With DD-PBE0 on HSE06 geometries, we obtain for Nb on Hf's site next to a vacancy of O in monoclinic HfO2 in P21/c (charge -2, spin 1/2, on the O site with 4 Hf at a mean 2.20 Å, about C1 symmetry, nucleus: Nb with 6 O at 2.08 to 2.36 Å, part of the defect and with the most spin) an integrated spin magnetization in the atom's Voronoi volume of 0.802 electrons.
Calculations on the point defect Sn_La in A-type lanthanum oxide (charge 0, spin 1/2, about C3v symmetry, nucleus: La with 7 O at 2.35 to 2.78 Å, 6.43 Å from the atom with the most spin) with DD-PBE0 on HSE06 geometries (remark: this charge is never the stable one) yield an integrated spin magnetization in the atom's Voronoi volume of 0.001 electrons.
With HSE06, we obtain for Zn on Ga's site next to Zn on Ga's site in wurtzite GaN in P63mc (charge -1, spin 1/2, about Cs symmetry, nucleus: Ga with 4 N at 1.92 to 1.95 Å, 3.7 Å from the atom with the most spin, mean of 2 alike) (remark: the isotropic part lacks core polarization) a smallest-magnitude principal value of the ⁶⁹Ga hyperfine tensor of -16.7 MHz, a ⁶⁹Ga principal hyperfine coupling constant (second largest in magnitude) of -17.5 MHz and a ⁶⁹Ga A-tensor eigenvalue of largest magnitude of -18.0 MHz.
Calculations on S at the (21-31) twin boundary in hcp Ru (1.07 solute atoms per nm²) with RPBE (remark: the same calculation in r2SCAN missed its lab check) yield a solute segregation energy from its most stable site in bulk Ru to the most favourable segregation site (negative for exothermic segregation) of -2.28 eV.
With r²SCAN, we obtain for Si-site Co impurity at the 90-degree Shockley partial dislocation in Si (silicon) in Fd-3m (Burgers vector 1/6⟨112⟩, line along ⟨110⟩, glide plane (111), core structure: glide set, with the double-period reconstruction, one defect per 15.4 Å of line) (remark: this method missed its lab check) a dislocation binding energy for a Fermi level 0.07 eV above the valence band maximum, positive if attractive of 0.53 eV and a dislocation binding energy for a Fermi level 0.59 eV above the valence band maximum, positive if attractive of 0.88 eV.
With harmonic transition-state theory on RPBE//rev-vdW-DF2, we obtain for cyclo[CH2CH2CHCHCH2CHCHCH](ads) + O(ads) → cyclo[CH2CHCHCH2CHCHCHCH](ads) + OH(ads) on Rh(100) a log10 of the site-normalized forward rate constant in s⁻¹ at unit coverages, 200 °C of 4.5, a log10 of the site-normalized forward rate constant in s⁻¹ at unit coverages, 300 °C of 5.9, a log10 of the site-normalized forward rate constant in s⁻¹ at unit coverages, 400 °C of 6.8 and a 300 °C reverse rate constant per site at unit coverages, log10(k/s⁻¹) of 1.2.
With HISS, we obtain for oxygen vacancy near the a-ZrO2/a-SiO2 interface (z = 5.7 Å into a-ZrO2 (z = 0 at interface 2), bonding neighbors: 3 Zr) (remark: one site in one model; a lower structure may be missing; the same calculation in HSE06 missed its lab check) an Et − Ev (+2/+1), a-ZrO2 of 3.87 eV.
With DD-PBE0 on HSE06 geometries, we obtain for the C_O–Cu_i pair in α-quartz silica (charge +2, spin 1/2, about C1 symmetry, nucleus: C with 2 Si at 1.84 to 1.85 Å and 1 Cu at 2.11 Å, part of the defect and with the most spin) (remark: may be spin-contaminated) an isotropic ¹³C hyperfine coupling constant of 101 MHz, a dipolar ¹³C hyperfine coupling constant T (A∥ = a_iso + 2T) of -65.7 MHz and an integrated spin magnetization in the atom's Voronoi volume of 1.451 electrons.
With r2SCAN-D4/SMD//B3LYP-D4, we obtain for the Si–O bond-breaking reaction between H2O and the organosilicate low-k model compound Si(CH3)(OH)2-OSiH3 in the aqueous phase (direct reaction in pure water with no adduct, 6 more waters included explicitly, alternative to the lowest route found) (remark: this method missed its lab check) a Gibbs free energy of activation ΔG‡ at 25 °C for the greatest climb from the reactants or any previously reached minimum of 92.8 kJ/mol.
With HSE06, we obtain for the Ca_La–Hf_Al pair in rhombohedral lanthanum aluminate (lowest-energy structure taken separately for each charge) (remark: rough, as the host's stress is far from linear; the supercell may bias an open shell's anisotropy; not checked against measurements) a lowest eigenvalue of the elastic dipole tensor in charge state +1, with the Fermi level at the VBM (positive for lattice expansion) of 12.8 eV, a median eigenvalue of Pij for q = +1 and EF = Ev (positive = lattice expansion) of 17.5 eV and a maximum eigenvalue of the elastic dipole tensor Pij for q = +1 and EF = E_VBM (positive = expansive) of 22.0 eV.
With RPBE on rescaled r2SCAN geometries, we obtain for a free-standing (110) nanofilm (thickness 1.89 nm) of HfSi2 (hafnium disilicide) in Cmcm (32-layer slab, Si-terminated on both sides, outermost Si–Si interlayer spacing 0.38 Å before relaxation) (remark: this method missed its lab check on elements' work functions) a work function Φ of 4.77 eV.
Calculations on the Mo(N(CH3)2)4 → Si3H8 thermal ALD cycle for MoSi2 on Si-terminated tetragonal MoSi2(112) (doses: 10 Pa for 2 s then 100 Pa for 10 s, with 5 s purges) with a mean-field microkinetic model on r2SCAN+rVV10//rev-vdW-DF2 (worse than guessing on published processes) (remark: this model missed its lab check; growth from the precursor alone may be false; the model has no sink for the precursor's carbon, so any that stays limits growth; saturation is unsure, as dense layers rebuild the surface; unlimited, CVD-like growth from an endless supply of gas, with solid Si3N4 favoured) yield a net Mo loading per cycle at T = 300 °C of 13 atoms/nm² and a net Si loading per cycle at T = 300 °C of 25 atoms/nm².
With rev-vdW-DF2//r2SCAN+rVV10, we obtain for the reaction N-AlEt2* + NH2 → N-AlEt(NH2)* + Et (ligand's substitution by a radical; following N-H* + AlEt3 → N-AlEt2* + C2H6; the grafted Al is bonded to one N and one NH2 of the surface) on AlN(10-10) surface terminated by one NH2 per top-layer Al and one H per top-layer N (periodic surface cell, 0.93 nm²) (remark: not checked against measurements) an energy of the separated products relative to the separated reactants of -1.60 eV.
With r²SCAN, we obtain for an In atom (bonded to 6 O; 3.56 Å from the defect) at interstitial H (charge -1; as H on metal; nearest metals In at 1.8 Å, Zn at 2.7 Å, In at 2.9 Å, In at 3.3 Å and Ga at 3.3 Å) in amorphous indium gallium zinc oxide with an atomic ratio of In:Ga:Zn = 10:1:1 (remark: such values missed their lab check, which had only other elements; a learned potential made the glass; the structure isn't a minimum in HSE06; usually not the lowest form at this charge) a quadrupole coupling constant C_Q of ¹¹⁵In of -232 MHz and an asymmetry parameter η of the electric field gradient tensor of 0.49.
With HSE06, we obtain for the point defect Pd_Ti in macedonite (lead titanate) (using elemental reference phases for the atomic chemical potentials) (remark: a hybrid suits this metal reservoir poorly; not checked against measurements) a defect formation energy of the -4 charge state for EF at the valence band edge of 16.29 eV.
With r²SCAN, we obtain for a vacancy of As next to interstitial H in zinc-blende AlAs in F-43m (charge +2) (remark: such values missed their lab check; one k-point can split like atoms by about 0.3 eV) an initial-state As 3d core-level binding-energy shift relative to the perfect crystal, averaged over 3 atoms 3.7 Å from the defect center of 0.47 eV, an initial-state As 3d core-level binding-energy shift relative to the perfect crystal, averaged over 5 atoms 4.1 Å from the defect center of 0.76 eV and an initial-state As 3d core-level binding-energy shift relative to the perfect crystal, averaged over 3 atoms 4.3 Å from the defect center of 0.82 eV.